Relaxed structures from a DFT study of these cases:
- rock-salt MgO with 5 Be for Mg in 16 formula units; lowest arrangement found, stress-free
- wurtzite MgO with 5 Be for Mg in 16 formula units; lowest arrangement found, stress-free
- wurtzite BeO; stress-free

They can include metastable forms, forms that only their symmetry keeps from distorting, and reference structures, such as a clean host or a free molecule. Many lattices were held, and may come from another functional. Learned potentials proposed many of the starting structures, and made any amorphous part.

A crystal, started in the rock salt structure (Be5Mg11O16), loosely relaxed in PBEsol with the lattice free:
{"group": "Cm", "cell": {"a": 8.551, "b": 11.738, "c": 7.21, "beta": 125.31}, "sites": [["Be", "2a", 0.0059, 0, 0.6089], ["Be", "2a", 0.3585, 0, 0.1195], ["Be", "2a", 0.3687, 0.5, 0.1147], ["Be", "4b", 0.2016, 0.31, 0.982], ["Mg", "2a", 0.03, 0.5, 0.5474], ["Mg", "4b", 0.003, 0.2474, 0.4918], ["Mg", "4b", 0.1378, 0.3755, 0.261], ["Mg", "4b", 0.1551, 0.1253, 0.2562], ["Mg", "4b", 0.3522, 0.1196, 0.752], ["Mg", "4b", 0.3932, 0.3672, 0.7701], ["O", "2a", 0.2762, 0, 0.5102], ["O", "2a", 0.2781, 0.5, 0.5188], ["O", "2a", 0.4773, 0, 0.0136], ["O", "2a", 0.4959, 0.5, 0.0195], ["O", "4b", 0.0419, 0.2579, 0.0026], ["O", "4b", 0.0996, 0.1162, 0.7092], ["O", "4b", 0.1426, 0.3635, 0.7555], ["O", "4b", 0.2541, 0.2477, 0.4969], ["O", "4b", 0.3612, 0.3778, 0.2075], ["O", "4b", 0.3982, 0.1128, 0.2653]]}

A crystal, started in the rock salt structure (5 Be, 11 Mg and 16 O atoms), loosely relaxed in PBEsol with the lattice free:
32
Lattice="4.0814 4.183 4.2219 4.0617 4.1366 -4.1557 -4.2017 4.2572 -4.1754" pbc="T T T"
O 1.776 6.334 -6.064
Be 1.425 6.718 -4.58
O -2.125 4.384 -4.205
O 0.003 6.327 -4.082
O 1.865 8.193 -4.145
O 3.899 10.356 -3.878
Be 2.384 10.732 -3.547
Be 4.587 9.868 -2.471
Mg 1.998 4.206 -2.154
Mg -2.188 4.322 -2.155
O -0.1 4.216 -2.111
O 4.041 4.323 -2.063
Mg -0.033 6.259 -2.051
Mg 4.083 6.339 -2.111
O 4.059 8.427 -2.07
Mg 1.937 8.402 -2.024
O 1.95 6.318 -1.848
Be 6.453 7.75 -1.555
Be 2.29 5.89 -0.368
Mg 2.104 2.157 -0.089
O 1.981 4.318 -0.112
O 0.032 2.13 -0.024
Mg -0.117 4.108 -0.048
Mg 4.039 4.244 0.028
O 6.163 7.928 0.02
Mg 3.987 8.35 0.014
Mg 0.087 0.095 0.077
O 3.744 6.274 0.069
O 2.104 2.183 2.046
O 5.98 6.23 2.026
Mg 3.865 6.256 2.141
O 3.896 4.112 2.212

A crystal, started in the rock salt structure (5 Be, 11 Mg and 16 O atoms), loosely relaxed in PBEsol with the lattice free:
32
Lattice="4.2821 4.1683 4.1694 4.2435 4.1992 -4.1618 -4.196 4.1133 -4.2004" pbc="T T T"
O 2.084 6.303 -6.117
O 2.236 10.31 -6.12
Be 1.703 6.965 -4.731
Be -2.46 5.817 -4.549
O 0.189 6.549 -4.266
O 2.333 8.248 -4.185
Mg 0.104 4.197 -4.147
Mg 4.203 4.178 -4.055
Mg 2.136 10.288 -4.078
O 4.348 10.408 -4.095
O 2.124 4.148 -3.973
O -2.047 4.329 -3.951
Be 2.374 4.714 -2.521
Be -1.633 4.637 -2.378
Mg 2.15 8.174 -2.209
Mg -0.057 2.068 -2.06
O -0.105 4.259 -2.126
Mg 0.112 6.314 -2.075
Mg 4.223 10.335 -2.116
O 3.835 4.193 -1.98
O 2.161 6.182 -1.987
Mg 4.36 6.246 -1.991
O 4.323 8.304 -2.013
Mg 6.462 8.328 -1.981
O 0.082 8.285 -1.905
O 2.165 10.177 -1.923
Be 3.547 3.791 -0.427
Mg 0.156 4.09 -0.033
O 0.267 2.042 0.054
Mg 2.223 6.21 0.104
O 4.272 6.337 0.075
O 2.198 4.176 0.162

A crystal, started in the rock salt structure (5 Be, 11 Mg and 16 O atoms), loosely relaxed in PBEsol with the lattice free:
32
Lattice="4.2712 4.2517 4.3865 4.1159 4.1228 -4.1016 -4.1383 3.9903 -4.257" pbc="T T T"
Mg 0.041 6.213 -6.309
O -1.992 4.104 -4.183
Mg 0.042 4.109 -4.221
Mg 2.107 6.141 -4.139
O 0.082 6.19 -4.098
O 2.143 8.455 -4.107
O 2.04 4.079 -3.89
O 4.123 6.196 -3.79
Be 1.595 3.553 -2.467
Be 3.693 5.744 -2.318
O -1.861 2.11 -2.081
Mg -1.919 4.135 -2.118
Be 5.801 7.88 -2.148
O 0.181 4.178 -2.021
Mg 2.256 8.418 -1.956
O 2.145 2.218 -1.925
O 4.257 4.322 -1.917
Mg 0.164 6.252 -1.946
O 2.288 6.341 -1.948
O 4.354 8.418 -1.859
O 6.278 6.416 -1.676
Be 5.88 6.037 -0.147
Mg 2.064 2.138 0.048
Mg 0.103 4.205 0.045
Mg 4.149 4.175 0.133
O 0.264 6.251 0.117
Mg 2.235 6.25 0.105
Mg 8.34 8.364 0.245
O 4.33 6.24 0.42
O 2.139 4.133 0.468
Be 3.867 5.837 1.97
O 4.344 4.378 2.305

A crystal, started in the rock salt structure (5 Be, 11 Mg and 16 O atoms), loosely relaxed in PBEsol with the lattice free:
32
Lattice="4.1443 4.1452 4.1408 4.2107 4.1779 -4.2398 -4.1381 4.1717 -4.1735" pbc="T T T"
Mg 0.038 6.373 -6.365
O 0.318 8.406 -6.413
Be 1.807 8.659 -5.998
O 2.154 8.372 -4.485
O 0.047 6.275 -4.335
Mg 0.021 4.242 -4.242
Mg -1.982 6.23 -4.222
Mg 2.094 6.328 -4.186
Mg 0.029 8.307 -4.168
Mg 4.212 8.333 -4.208
O 2.129 2.46 -2.212
Mg 4.194 6.32 -2.191
O 2.189 6.449 -2.189
O 0.252 8.395 -2.183
O 4.491 8.38 -2.232
O 0.246 4.322 -2.135
O -1.876 5.953 -2.147
Be 5.976 8.776 -1.875
Be 1.78 3.944 -1.792
Be -0.291 5.834 -1.827
Be 1.672 7.877 -1.829
O 2.111 8.312 -0.354
O 6.308 8.394 -0.377
O 2.124 4.188 -0.272
O -0.015 6.235 -0.215
Mg 2.13 6.22 -0.092
O 4.213 6.29 -0.099
Mg 6.253 6.347 -0.075
O 0.046 2.132 -0.042
O 2.108 6.096 1.97
Mg 4.167 6.236 1.997
Mg 4.133 4.208 4.066

A crystal, started in the rock salt structure (5 Be, 11 Mg and 16 O atoms), loosely relaxed in PBEsol with the lattice free:
32
Lattice="4.398 4.4119 3.8624 4.5052 4.3985 -3.9544 -4.3253 4.3262 -3.8483" pbc="T T T"
O 0.155 8.485 -6.196
O 2.388 6.584 -5.807
O 2.119 8.834 -4.062
Mg 4.129 8.898 -3.953
O 0.07 6.515 -3.947
Be -1.599 6.866 -3.929
O 4.103 10.917 -3.944
Mg 2.318 6.768 -3.761
O 4.279 6.908 -3.784
Be 5.197 7.198 -2.627
Mg -2.271 4.31 -2.218
O 4.934 8.747 -2.128
Mg 4.794 10.883 -2.094
O 0.032 4.391 -1.971
Mg 2.156 4.39 -1.907
Mg 0.108 6.539 -1.897
Mg -0.095 2.318 -1.802
O 2.102 6.369 -1.831
O 1.993 2.01 -1.599
Be 1.633 9.249 -1.225
Be 2.928 6.985 -0.699
Mg 4.489 4.54 -0.37
O 2.574 8.464 -0.298
Mg 6.435 6.516 -0.062
O 4.391 6.588 -0.118
Mg 4.571 8.805 -0.144
O 2.614 4.13 -0.04
Be 8.338 8.29 0.03
O 6.687 8.586 -0.036
O 2.133 2.135 1.517
Mg 2.422 4.603 1.877
O 4.445 4.442 2.409

A crystal, started in the rock salt structure (Be5Mg11O16), loosely relaxed in PBEsol with the lattice free:
{"group": "Cm", "cell": {"a": 8.419, "b": 11.637, "c": 7.241, "beta": 125.17}, "sites": [["Be", "2a", 0.0115, 0, 0.174], ["Be", "2a", 0.1683, 0, 0.674], ["Be", "2a", 0.4876, 0, 0.1375], ["Be", "4b", 0.1731, 0.2403, 0.6837], ["Mg", "2a", 0.2526, 0.5, 0.7522], ["Mg", "4b", 0.0026, 0.2493, 0.2498], ["Mg", "4b", 0.1308, 0.3742, 0.9989], ["Mg", "4b", 0.1407, 0.1263, 0.0056], ["Mg", "4b", 0.36, 0.3741, 0.4975], ["Mg", "4b", 0.3777, 0.1215, 0.5121], ["O", "2a", 0.0104, 0, 0.7459], ["O", "2a", 0.0166, 0.5, 0.7561], ["O", "2a", 0.2169, 0.5, 0.2552], ["O", "2a", 0.2325, 0, 0.2593], ["O", "4b", 0.0317, 0.248, 0.7604], ["O", "4b", 0.1425, 0.1219, 0.5469], ["O", "4b", 0.1482, 0.3525, 0.544], ["O", "4b", 0.2575, 0.2492, 0.2594], ["O", "4b", 0.3927, 0.1181, 0.0288], ["O", "4b", 0.4008, 0.388, 0.0385]]}

A crystal, started in the rock salt structure (5 Be, 11 Mg and 16 O atoms), loosely relaxed in PBEsol with the lattice free:
32
Lattice="4.0932 3.9953 4.2453 4.1283 4.0049 -4.29 -4.2041 4.1155 -4.2549" pbc="T T T"
Mg -0.041 6.064 -6.308
O 1.947 6.107 -6.346
Mg 2.012 8.117 -6.293
Mg 4.049 4.084 -4.266
O -2.203 4.214 -4.251
O -0.204 6.191 -4.286
Mg 1.916 6.135 -4.191
O 4.039 6.19 -4.189
O 1.889 8.252 -4.223
O 3.903 10.15 -4.184
Be -1.646 5.652 -3.961
Be 2.416 9.694 -3.844
Be 4.465 6.036 -2.594
O -2.148 6.084 -2.464
O 2.055 10.078 -2.321
Mg 2.038 4.091 -2.191
O 4.111 4.319 -2.176
Mg 0.011 2.052 -2.124
O 1.831 6.093 -2.136
Mg 2.022 8.037 -2.056
Mg -0.125 6.084 -2.011
O 4.172 7.699 -1.966
O -0.033 4.027 -1.781
Be 4.592 7.401 -0.445
Be 0.421 3.672 -0.299
O 6.004 8.04 -0.055
O 1.913 4.12 -0.018
Mg 4.039 4.16 -0.035
Mg 1.965 6.156 -0.016
O 3.975 6.148 0.162
Mg 2.032 4.027 2.049
O 4.044 4.043 2.186

A crystal, started in the rock salt structure (5 Be, 11 Mg and 16 O atoms), loosely relaxed in PBEsol with the lattice free:
32
Lattice="4.2523 4.2672 4.2254 4.2072 4.2206 -4.1337 -4.1223 4.0906 -4.1788" pbc="T T T"
Mg 0.188 6.283 -6.179
O 0.303 8.39 -6.222
O -2.002 4.339 -4.184
Mg 2.301 6.263 -4.205
Mg 4.198 4.234 -4.052
Mg 0.056 4.29 -4.123
O 0.278 6.316 -4.145
O 2.31 8.448 -3.995
Mg 4.387 8.454 -3.987
O 4.354 10.573 -4.038
Be 1.849 8.12 -2.507
O 0.31 8.528 -2.158
O -1.821 2.164 -2.147
Mg -1.894 4.256 -2.064
O 0.201 4.297 -2.053
Mg 0.11 6.33 -2.088
O 2.236 6.669 -2.098
Mg 4.297 6.338 -2.036
O 4.617 8.446 -1.971
O 2.154 2.296 -1.924
O 6.404 6.505 -1.823
Be 1.67 3.8 -1.652
Be 6.087 8.038 -1.584
Be 1.66 1.667 -0.54
O 2.128 4.393 -0.287
Mg 4.066 4.181 -0.103
Mg 2.175 6.423 -0.068
O 6.442 8.471 -0.087
O 0.201 2.091 0.017
O 4.253 6.355 0.174
Mg 6.377 6.404 0.26
Be 3.872 5.938 1.707

A crystal, started in the rock salt structure (5 Be, 11 Mg and 16 O atoms), loosely relaxed in PBEsol with the lattice free:
32
Lattice="4.2833 4.0548 4.2081 4.2736 4.0597 -4.2034 -4.3385 4.1147 -4.213" pbc="T T T"
Mg -0.126 6.175 -6.287
O -2.248 6.074 -6.165
Be 1.751 9.698 -4.933
O 2.254 8.241 -4.481
O 2.012 4.348 -4.278
Mg 4.028 4.081 -4.175
O 0.037 6.14 -4.171
Mg -2.088 6.023 -4.058
Be 1.587 5.798 -3.894
O 2.016 6.144 -2.426
O -2.26 2.254 -2.255
O 4.042 4.058 -2.164
Mg 4.123 6.073 -2.24
Mg 2.159 8.131 -2.216
O 4.236 8.156 -2.173
O -0.059 3.975 -2.071
Mg 2.049 4.007 -2.059
O -2.029 6.257 -2.06
Mg -0.025 6.17 -2.013
Be 0.548 1.709 -1.652
Be -1.536 3.493 -1.652
O 4.666 6 -0.284
O 0.184 1.998 -0.1
O 2.228 8.009 -0.118
O 2.167 4.019 0.03
Mg 0.153 4.129 0.025
Mg 4.159 4.134 -0.043
O 0.232 6.218 0.007
Mg 4.264 7.895 -0.002
Be 1.696 6.679 0.451
Mg 2.14 4.233 2.073
O 4.334 4.264 2.119
